{"formula": "PdAu3Ag5Sn3", "sg": "No. 156", "case": "In_Pd center, substitution level 1/4", "xc": "r2SCAN+SOC", "density of states within about 0.4 eV of the Fermi level [states/eV per atom]": 0.329}
{"formula": "Ru2PtGa3", "sg": "P4/mmm", "case": "Co substituting for Ru, 1 in 8", "xc": "r2SCAN", "density of states within about 0.4 eV of the Fermi level [states/eV per atom]": 0.365}
{"formula": "Ta2Nb2RuCo7", "sg": "No. 12", "case": "Pt_Co center (site 3 of 4), substitution level 1/21", "xc": "r2SCAN", "density of states within about 0.4 eV of the Fermi level [states/eV per atom]": 1.359}
{"formula": "Ba2CuGa7", "sg": "No. 21", "xc": "r2SCAN+SOC", "density of states within about 0.4 eV of the Fermi level [states/eV per atom]": 0.337}